Relaxed structures from a DFT study of these cases:
- the etch step (*Ge)2(*GeCl)GeCl + Br(g) → (*Ge)2GeBrCl + *GeCl• (Br• breaking the Ge-Ge dimer bond) on Ge(100)-(2×1), with one Cl on each dimer atom
- the etch step Br(g) → Br (on the site's own Ge), with none of the surface's bonds parted (the first reaction of Br• near the Ge-Ge dimer bond of (*Ge)2(*GeCl)GeCl) on Ge(100)-(2×1), with one Cl on each dimer atom

They can include metastable forms and reference structures, such as a clean host or a free molecule. Learned potentials proposed many of the starting structures, and made any amorphous part.

A slab (BrCl8Ge56H16), relaxed in r2SCAN+rVV10 with the first 32 atoms held:
81
Lattice="11.3135 0 0 0 11.3135 0 0 0 27.5" pbc="T T F"
H 3.676 0.848 6.005
H 9.331 0.846 6
H 4.809 1.98 6.005
H 10.467 1.982 6
H 0.846 3.674 6
H 6.505 3.676 6.005
H 1.982 4.811 6
H 7.637 4.809 6.005
H 3.674 6.503 6
H 9.333 6.505 6.005
H 4.811 7.639 6
H 10.465 7.637 6.005
H 0.848 9.333 6.005
H 6.503 9.331 6
H 1.98 10.465 6.005
H 7.639 10.467 6
Ge 2.828 0 6.937
Ge 8.485 0 6.937
Ge 0 2.828 6.937
Ge 5.657 2.828 6.937
Ge 2.828 5.657 6.937
Ge 8.485 5.657 6.937
Ge 0 8.485 6.937
Ge 5.657 8.485 6.937
Ge 1.414 1.414 8.351
Ge 7.071 1.414 8.351
Ge 4.243 4.243 8.351
Ge 9.899 4.243 8.351
Ge 1.414 7.071 8.351
Ge 7.071 7.071 8.351
Ge 4.243 9.899 8.351
Ge 9.899 9.899 8.351
Ge 11.287 0.025 9.76
Ge 2.81 2.848 9.768
Ge 8.498 2.815 9.765
Ge 0.028 5.635 9.752
Ge 5.643 5.664 9.761
Ge 2.854 8.455 9.755
Ge 8.465 8.512 9.762
Ge 5.675 11.306 9.758
Ge 4.25 1.421 11.108
Ge 7.061 4.234 11.12
Ge 9.908 7.07 11.074
Ge 1.41 9.894 11.07
Ge 4.241 7.048 11.24
Ge 7.07 9.92 11.242
Ge 9.895 1.419 11.252
Ge 1.4 4.232 11.252
Ge 2.821 11.309 12.45
Ge 5.638 2.837 12.528
Ge 8.514 5.654 12.452
Ge 0.003 8.487 12.454
Ge 8.464 0.035 12.729
Ge 0.014 2.814 12.742
Ge 2.818 5.639 12.723
Ge 5.66 8.477 12.67
Ge 7.165 7.031 13.948
Ge 1.563 1.378 14.022
Ge 9.821 4.292 14.029
Ge 1.33 7.12 14.01
Ge 4.143 9.916 13.959
Ge 9.98 9.866 13.976
Ge 6.97 1.491 14.095
Ge 4.292 4.187 14.084
Ge 9.022 7.992 15.242
Ge 5.112 0.378 15.3
Ge 7.945 3.389 15.344
Ge 6.195 5.235 15.289
Ge 10.763 6.19 15.268
Ge 2.283 8.991 15.256
Ge 0.556 10.811 15.252
Ge 3.562 2.42 15.69
Cl 1.719 2.954 16.775
Cl 5.708 6.259 17.12
Cl 5.845 10.766 17.1
Cl 8.688 2.879 17.295
Cl 11.21 5.838 17.338
Cl 2.777 8.511 17.29
Cl 8.587 8.489 17.281
Cl 11.255 11.19 17.274
Br 5.026 2.913 17.526

A slab (BrCl8Ge56H16, net moment 1 μB), relaxed in r2SCAN+rVV10 with the first 32 atoms held:
81
Lattice="11.3135 0 0 0 11.3135 0 0 0 27.5" pbc="T T F"
H 3.676 0.848 6.005
H 9.331 0.846 6
H 4.809 1.98 6.005
H 10.467 1.982 6
H 0.846 3.674 6
H 6.505 3.676 6.005
H 1.982 4.811 6
H 7.637 4.809 6.005
H 3.674 6.503 6
H 9.333 6.505 6.005
H 4.811 7.639 6
H 10.465 7.637 6.005
H 0.848 9.333 6.005
H 6.503 9.331 6
H 1.98 10.465 6.005
H 7.639 10.467 6
Ge 2.828 0 6.937
Ge 8.485 0 6.937
Ge 0 2.828 6.937
Ge 5.657 2.828 6.937
Ge 2.828 5.657 6.937
Ge 8.485 5.657 6.937
Ge 0 8.485 6.937
Ge 5.657 8.485 6.937
Ge 1.414 1.414 8.351
Ge 7.071 1.414 8.351
Ge 4.243 4.243 8.351
Ge 9.899 4.243 8.351
Ge 1.414 7.071 8.351
Ge 7.071 7.071 8.351
Ge 4.243 9.899 8.351
Ge 9.899 9.899 8.351
Ge 11.295 0.019 9.758
Ge 2.808 2.848 9.757
Ge 8.505 2.809 9.757
Ge 0.02 5.638 9.757
Ge 5.637 5.676 9.757
Ge 2.848 8.466 9.757
Ge 8.466 8.504 9.757
Ge 5.676 11.294 9.757
Ge 4.24 1.412 11.091
Ge 7.072 4.243 11.091
Ge 9.9 7.071 11.093
Ge 1.414 9.899 11.094
Ge 9.9 1.415 11.242
Ge 1.414 4.243 11.244
Ge 4.242 7.071 11.242
Ge 7.071 9.899 11.242
Ge 2.828 0 12.469
Ge 5.658 2.826 12.461
Ge 8.486 5.656 12.466
Ge 0.001 8.484 12.468
Ge 8.486 0 12.694
Ge -0.001 2.829 12.699
Ge 2.826 5.66 12.698
Ge 5.655 8.485 12.696
Ge 1.477 1.351 14.011
Ge 7.004 1.475 14.003
Ge 4.302 4.173 14.002
Ge 9.837 4.311 14.012
Ge 7.138 7.012 14.006
Ge 1.348 7.133 14.014
Ge 9.964 9.838 14.006
Ge 4.178 9.961 14.01
Ge 6.188 5.127 15.243
Ge 5.136 0.519 15.264
Ge 3.352 2.303 15.265
Ge 7.972 3.336 15.264
Ge 10.787 6.183 15.272
Ge 9.006 7.97 15.264
Ge 2.305 9.007 15.265
Ge 0.522 10.791 15.264
Cl 5.656 0 17.282
Cl 2.84 2.834 17.283
Cl 8.488 2.785 17.27
Cl 5.571 5.676 17.252
Cl 11.299 5.657 17.289
Cl 2.826 8.487 17.284
Cl 8.463 8.508 17.267
Cl 0.004 11.311 17.283
Br 7.434 5.633 19.551

A slab (BrCl8Ge56H16), relaxed in r2SCAN+rVV10 with the first 32 atoms held:
81
Lattice="11.3135 0 0 0 11.3135 0 0 0 27.5" pbc="T T F"
H 3.676 0.848 6.005
H 9.331 0.846 6
H 4.809 1.98 6.005
H 10.467 1.982 6
H 0.846 3.674 6
H 6.505 3.676 6.005
H 1.982 4.811 6
H 7.637 4.809 6.005
H 3.674 6.503 6
H 9.333 6.505 6.005
H 4.811 7.639 6
H 10.465 7.637 6.005
H 0.848 9.333 6.005
H 6.503 9.331 6
H 1.98 10.465 6.005
H 7.639 10.467 6
Ge 2.828 0 6.937
Ge 8.485 0 6.937
Ge 0 2.828 6.937
Ge 5.657 2.828 6.937
Ge 2.828 5.657 6.937
Ge 8.485 5.657 6.937
Ge 0 8.485 6.937
Ge 5.657 8.485 6.937
Ge 1.414 1.414 8.351
Ge 7.071 1.414 8.351
Ge 4.243 4.243 8.351
Ge 9.899 4.243 8.351
Ge 1.414 7.071 8.351
Ge 7.071 7.071 8.351
Ge 4.243 9.899 8.351
Ge 9.899 9.899 8.351
Ge 11.289 0.028 9.761
Ge 2.801 2.848 9.762
Ge 8.498 2.817 9.766
Ge 0.007 5.638 9.757
Ge 5.651 5.671 9.761
Ge 2.858 8.46 9.756
Ge 8.466 8.504 9.768
Ge 5.679 11.286 9.752
Ge 4.244 1.406 11.073
Ge 7.08 4.253 11.121
Ge 9.893 7.064 11.108
Ge 1.419 9.905 11.071
Ge 1.394 4.244 11.241
Ge 4.267 7.072 11.24
Ge 9.895 1.42 11.252
Ge 7.082 9.914 11.252
Ge 5.659 2.8 12.453
Ge 8.478 5.678 12.53
Ge 0.003 8.493 12.451
Ge 2.827 11.312 12.453
Ge 11.28 2.851 12.73
Ge 2.838 5.654 12.668
Ge 5.676 8.496 12.722
Ge 8.501 11.3 12.741
Ge 4.284 4.149 13.947
Ge 1.45 1.335 13.976
Ge 7.024 1.495 14.027
Ge 1.4 7.172 13.958
Ge 9.935 9.75 14.025
Ge 4.195 9.985 14.007
Ge 9.824 4.345 14.097
Ge 7.132 7.027 14.087
Ge 3.327 2.291 15.245
Ge 5.128 0.549 15.266
Ge 7.926 3.372 15.346
Ge 6.079 5.124 15.288
Ge 10.943 6.2 15.302
Ge 2.325 9.032 15.255
Ge 0.505 10.758 15.252
Ge 8.905 7.745 15.704
Cl 8.395 9.581 16.807
Cl 0.556 5.463 17.099
Cl 5.05 5.617 17.114
Cl 0.133 0.062 17.274
Cl 5.486 0.078 17.331
Cl 8.433 2.619 17.294
Cl 2.839 2.726 17.287
Cl 2.798 8.538 17.29
Br 8.404 6.271 17.529

A slab (BrCl8Ge56H16, net moment 1 μB), relaxed in r2SCAN+rVV10 with the first 32 atoms held:
81
Lattice="11.3135 0 0 0 11.3135 0 0 0 27.5" pbc="T T F"
H 3.676 0.848 6.005
H 9.331 0.846 6
H 4.809 1.98 6.005
H 10.467 1.982 6
H 0.846 3.674 6
H 6.505 3.676 6.005
H 1.982 4.811 6
H 7.637 4.809 6.005
H 3.674 6.503 6
H 9.333 6.505 6.005
H 4.811 7.639 6
H 10.465 7.637 6.005
H 0.848 9.333 6.005
H 6.503 9.331 6
H 1.98 10.465 6.005
H 7.639 10.467 6
Ge 2.828 0 6.937
Ge 8.485 0 6.937
Ge 0 2.828 6.937
Ge 5.657 2.828 6.937
Ge 2.828 5.657 6.937
Ge 8.485 5.657 6.937
Ge 0 8.485 6.937
Ge 5.657 8.485 6.937
Ge 1.414 1.414 8.351
Ge 7.071 1.414 8.351
Ge 4.243 4.243 8.351
Ge 9.899 4.243 8.351
Ge 1.414 7.071 8.351
Ge 7.071 7.071 8.351
Ge 4.243 9.899 8.351
Ge 9.899 9.899 8.351
Ge 11.294 0.02 9.757
Ge 2.809 2.847 9.758
Ge 8.505 2.809 9.758
Ge 0.019 5.637 9.757
Ge 5.638 5.676 9.757
Ge 2.849 8.465 9.757
Ge 8.465 8.505 9.758
Ge 5.676 11.294 9.757
Ge 4.243 1.413 11.092
Ge 7.071 4.243 11.095
Ge 9.899 7.07 11.092
Ge 1.416 9.902 11.09
Ge 9.899 1.414 11.244
Ge 1.412 4.242 11.242
Ge 4.245 7.071 11.242
Ge 7.071 9.9 11.243
Ge 2.829 0.001 12.467
Ge 5.658 2.826 12.466
Ge 8.486 5.657 12.469
Ge 0.002 8.486 12.46
Ge 8.482 0.001 12.699
Ge 11.312 2.828 12.699
Ge 2.829 5.655 12.692
Ge 5.657 8.487 12.698
Ge 1.477 1.351 14.009
Ge 7.009 1.481 14.015
Ge 4.303 4.176 14.002
Ge 9.831 4.303 14.013
Ge 7.129 7.003 14.011
Ge 1.355 7.138 14
Ge 9.967 9.837 14.004
Ge 4.179 9.964 14.009
Ge 9.02 7.949 15.249
Ge 5.134 0.523 15.263
Ge 3.35 2.306 15.264
Ge 7.957 3.356 15.276
Ge 6.166 5.135 15.263
Ge 10.811 6.166 15.262
Ge 2.308 9.007 15.264
Ge 0.524 10.79 15.263
Cl 11.311 -0.001 17.28
Cl 2.832 2.822 17.284
Cl 8.482 2.843 17.293
Cl 0.063 5.651 17.263
Cl 5.605 5.68 17.259
Cl 2.825 8.491 17.283
Cl 8.506 8.56 17.271
Cl 5.656 11.311 17.281
Br 8.493 6.642 19.508

A slab (BrCl8Ge56H16, net moment 1 μB), relaxed in r2SCAN+rVV10 with the first 32 atoms held:
81
Lattice="11.3135 0 0 0 11.3135 0 0 0 27.5" pbc="T T F"
H 3.676 0.848 6.005
H 9.331 0.846 6
H 4.809 1.98 6.005
H 10.467 1.982 6
H 0.846 3.674 6
H 6.505 3.676 6.005
H 1.982 4.81 6
H 7.637 4.809 6.005
H 3.674 6.503 6
H 9.333 6.505 6.005
H 4.81 7.639 6
H 10.465 7.637 6.005
H 0.848 9.333 6.005
H 6.503 9.331 6
H 1.98 10.465 6.005
H 7.639 10.467 6
Ge 2.828 0 6.937
Ge 8.485 0 6.937
Ge 0 2.828 6.937
Ge 5.657 2.828 6.937
Ge 2.828 5.657 6.937
Ge 8.485 5.657 6.937
Ge 0 8.485 6.937
Ge 5.657 8.485 6.937
Ge 1.414 1.414 8.351
Ge 7.071 1.414 8.351
Ge 4.243 4.243 8.351
Ge 9.899 4.243 8.351
Ge 1.414 7.071 8.351
Ge 7.071 7.071 8.351
Ge 4.243 9.899 8.351
Ge 9.899 9.899 8.351
Ge 11.296 0.017 9.762
Ge 2.817 2.847 9.753
Ge 8.509 2.805 9.755
Ge 0.014 5.646 9.756
Ge 5.63 5.684 9.758
Ge 2.843 8.47 9.765
Ge 8.466 8.496 9.754
Ge 5.668 11.299 9.756
Ge 4.239 1.416 11.108
Ge 7.07 4.244 11.077
Ge 9.897 7.074 11.108
Ge 1.412 9.902 11.113
Ge 9.901 1.412 11.246
Ge 1.43 4.26 11.218
Ge 7.054 9.884 11.219
Ge 4.238 7.076 11.255
Ge 2.83 0.001 12.495
Ge 5.681 2.83 12.464
Ge 8.484 5.632 12.463
Ge -0.001 8.483 12.495
Ge 0.029 2.848 12.66
Ge 2.816 5.67 12.71
Ge 5.643 8.498 12.71
Ge 8.466 11.285 12.659
Ge 1.466 1.382 14.007
Ge 7.004 1.442 13.975
Ge 4.287 4.137 13.98
Ge 9.871 4.31 13.975
Ge 7.176 7.027 13.98
Ge 9.932 9.847 14.007
Ge 1.357 7.155 14.063
Ge 4.158 9.956 14.063
Ge 0.462 10.851 15.243
Ge 5.141 0.524 15.273
Ge 3.347 2.295 15.281
Ge 8.167 3.147 15.274
Ge 5.733 5.58 15.323
Ge 10.79 6.173 15.273
Ge 9.018 7.966 15.281
Ge 2.222 9.091 15.305
Cl 4.357 6.957 16.26
Cl 9.17 2.145 16.893
Cl 5.701 0.062 17.298
Cl 2.851 2.898 17.285
Br 6.63 4.681 17.303
Cl 11.252 5.612 17.298
Cl 8.416 8.462 17.285
Cl 0.072 11.24 17.319
Cl 2.416 8.898 17.451

A slab (BrCl8Ge56H16), relaxed in r2SCAN+rVV10 with the first 32 atoms held:
81
Lattice="11.3135 0 0 0 11.3135 0 0 0 27.5" pbc="T T F"
H 3.676 0.848 6.005
H 9.331 0.846 6
H 4.809 1.98 6.005
H 10.467 1.982 6
H 0.846 3.674 6
H 6.505 3.676 6.005
H 1.982 4.811 6
H 7.637 4.809 6.005
H 3.674 6.503 6
H 9.333 6.505 6.005
H 4.811 7.639 6
H 10.465 7.637 6.005
H 0.848 9.333 6.005
H 6.503 9.331 6
H 1.98 10.465 6.005
H 7.639 10.467 6
Ge 2.828 0 6.937
Ge 8.485 0 6.937
Ge 0 2.828 6.937
Ge 5.657 2.828 6.937
Ge 2.828 5.657 6.937
Ge 8.485 5.657 6.937
Ge 0 8.485 6.937
Ge 5.657 8.485 6.937
Ge 1.414 1.414 8.351
Ge 7.071 1.414 8.351
Ge 4.243 4.243 8.351
Ge 9.899 4.243 8.351
Ge 1.414 7.071 8.351
Ge 7.071 7.071 8.351
Ge 4.243 9.899 8.351
Ge 9.899 9.899 8.351
Ge 11.303 0.01 9.768
Ge 2.815 2.841 9.754
Ge 8.518 2.796 9.751
Ge 0.014 5.644 9.754
Ge 5.624 5.69 9.751
Ge 2.839 8.475 9.768
Ge 8.472 8.498 9.754
Ge 5.67 11.3 9.754
Ge 4.226 1.397 11.119
Ge 7.071 4.243 11.06
Ge 9.917 7.088 11.12
Ge 9.907 1.406 11.249
Ge 1.415 4.243 11.213
Ge 4.235 7.079 11.249
Ge 1.415 9.899 11.15
Ge 7.071 9.899 11.213
Ge 5.668 2.84 12.447
Ge 8.474 5.645 12.447
Ge 2.83 -0.001 12.556
Ge 0 8.485 12.556
Ge 0.038 2.816 12.671
Ge 2.792 5.668 12.671
Ge 5.646 8.522 12.672
Ge 8.497 11.276 12.671
Ge 6.945 1.392 13.943
Ge 4.22 4.117 13.945
Ge 9.923 4.368 13.944
Ge 7.198 7.093 13.944
Ge 1.457 1.371 14.098
Ge 1.374 7.114 14.099
Ge 4.2 9.94 14.101
Ge 9.943 9.859 14.102
Ge 8.42 2.893 15.143
Ge 5.723 5.592 15.144
Ge 5.138 0.518 15.349
Ge 3.348 2.307 15.348
Ge 10.797 6.176 15.349
Ge 9.007 7.966 15.349
Ge 2.299 9.013 15.342
Ge 0.532 10.785 15.34
Cl 9.494 1.818 16.645
Cl 4.649 6.667 16.647
Br 7.072 4.243 16.748
Cl 5.816 0.096 17.354
Cl 2.927 2.986 17.354
Cl 11.22 5.496 17.353
Cl 8.328 8.389 17.354
Cl 2.572 8.731 17.471
Cl 0.259 11.072 17.468

A slab (BrCl8Ge56H16), relaxed in r2SCAN+rVV10 with the first 32 atoms held:
81
Lattice="11.3135 0 0 0 11.3135 0 0 0 27.5" pbc="T T F"
H 3.676 0.848 6.005
H 9.331 0.846 6
H 4.809 1.98 6.005
H 10.467 1.982 6
H 0.846 3.674 6
H 6.505 3.676 6.005
H 1.982 4.811 6
H 7.637 4.809 6.005
H 3.674 6.503 6
H 9.333 6.505 6.005
H 4.811 7.639 6
H 10.465 7.637 6.005
H 0.848 9.333 6.005
H 6.503 9.331 6
H 1.98 10.465 6.005
H 7.639 10.467 6
Ge 2.828 0 6.937
Ge 8.485 0 6.937
Ge 0 2.828 6.937
Ge 5.657 2.828 6.937
Ge 2.828 5.657 6.937
Ge 8.485 5.657 6.937
Ge 0 8.485 6.937
Ge 5.657 8.485 6.937
Ge 1.414 1.414 8.351
Ge 7.071 1.414 8.351
Ge 4.243 4.243 8.351
Ge 9.899 4.243 8.351
Ge 1.414 7.071 8.351
Ge 7.071 7.071 8.351
Ge 4.243 9.899 8.351
Ge 9.899 9.899 8.351
Ge 11.303 0.01 9.767
Ge 2.816 2.841 9.754
Ge 8.517 2.796 9.751
Ge 0.013 5.645 9.754
Ge 5.624 5.689 9.751
Ge 2.84 8.474 9.768
Ge 8.472 8.497 9.754
Ge 5.669 11.3 9.754
Ge 4.227 1.398 11.12
Ge 7.071 4.243 11.064
Ge 9.916 7.087 11.12
Ge 1.415 9.899 11.149
Ge 9.907 1.407 11.247
Ge 1.418 4.246 11.211
Ge 7.068 9.896 11.212
Ge 4.236 7.078 11.25
Ge 5.668 2.84 12.451
Ge 8.474 5.645 12.452
Ge 2.831 -0.001 12.553
Ge 0 8.483 12.554
Ge 0.04 2.82 12.664
Ge 2.795 5.671 12.676
Ge 5.644 8.519 12.677
Ge 8.494 11.274 12.664
Ge 6.945 1.383 13.942
Ge 9.932 4.369 13.943
Ge 4.22 4.118 13.952
Ge 7.197 7.094 13.953
Ge 1.461 1.379 14.088
Ge 1.371 7.115 14.104
Ge 4.199 9.943 14.105
Ge 9.935 9.855 14.091
Ge 8.424 2.889 15.122
Ge 5.734 5.58 15.151
Ge 2.283 9.03 15.334
Ge 0.514 10.802 15.32
Ge 5.138 0.517 15.359
Ge 3.346 2.307 15.359
Ge 10.798 6.176 15.36
Ge 9.008 7.968 15.36
Cl 7.093 4.221 16.524
Cl 9.422 1.89 16.719
Br 4.69 6.626 16.882
Cl 5.812 0.079 17.362
Cl 2.903 2.966 17.365
Cl 11.238 5.5 17.362
Cl 8.348 8.414 17.365
Cl 0.22 11.109 17.439
Cl 2.522 8.785 17.476

A slab (BrCl8Ge56H16, net moment 1 μB), relaxed in r2SCAN+rVV10 with the first 32 atoms held:
81
Lattice="11.3135 0 0 0 11.3135 0 0 0 27.5" pbc="T T F"
H 3.676 0.848 6.005
H 9.331 0.846 6
H 4.809 1.98 6.005
H 10.467 1.982 6
H 0.846 3.674 6
H 6.505 3.676 6.005
H 1.982 4.811 6
H 7.637 4.809 6.005
H 3.674 6.503 6
H 9.333 6.505 6.005
H 4.811 7.639 6
H 10.465 7.637 6.005
H 0.848 9.333 6.005
H 6.503 9.331 6
H 1.98 10.465 6.005
H 7.639 10.467 6
Ge 2.828 0 6.937
Ge 8.485 0 6.937
Ge 0 2.828 6.937
Ge 5.657 2.828 6.937
Ge 2.828 5.657 6.937
Ge 8.485 5.657 6.937
Ge 0 8.485 6.937
Ge 5.657 8.485 6.937
Ge 1.414 1.414 8.351
Ge 7.071 1.414 8.351
Ge 4.243 4.243 8.351
Ge 9.899 4.243 8.351
Ge 1.414 7.071 8.351
Ge 7.071 7.071 8.351
Ge 4.243 9.899 8.351
Ge 9.899 9.899 8.351
Ge 11.293 0.025 9.759
Ge 2.803 2.849 9.753
Ge 8.502 2.816 9.757
Ge 0.017 5.637 9.761
Ge 5.64 5.677 9.761
Ge 2.854 8.464 9.753
Ge 8.468 8.497 9.757
Ge 5.678 11.288 9.759
Ge 4.234 1.413 11.079
Ge 7.075 4.249 11.103
Ge 9.896 7.065 11.103
Ge 1.423 9.901 11.079
Ge 9.897 1.428 11.243
Ge 1.413 4.242 11.247
Ge 4.244 7.071 11.247
Ge 7.074 9.885 11.243
Ge 5.643 2.826 12.447
Ge 0.015 8.487 12.447
Ge 2.829 0 12.46
Ge 8.485 5.657 12.502
Ge 8.486 0 12.676
Ge 11.309 2.842 12.712
Ge 2.829 5.656 12.699
Ge 5.663 8.471 12.713
Ge 1.472 1.348 14.001
Ge 6.995 1.471 13.967
Ge 4.31 4.175 14.005
Ge 1.35 7.139 14.005
Ge 9.978 9.844 13.967
Ge 4.187 9.967 14.001
Ge 9.84 4.32 14.058
Ge 7.132 6.995 14.061
Ge 3.345 2.304 15.242
Ge 2.315 9.01 15.243
Ge 5.131 0.53 15.256
Ge 7.99 3.268 15.275
Ge 6.197 5.076 15.293
Ge 10.775 6.237 15.29
Ge 8.983 8.046 15.275
Ge 0.53 10.784 15.255
Cl 8.584 2.264 17.085
Cl 8.394 9.05 17.087
Cl 5.546 0.045 17.307
Cl 2.822 2.841 17.261
Cl 5.528 5.607 17.299
Cl 0.127 5.7 17.295
Cl 2.837 8.472 17.261
Cl 0.117 11.269 17.306
Br 8.486 5.657 17.904
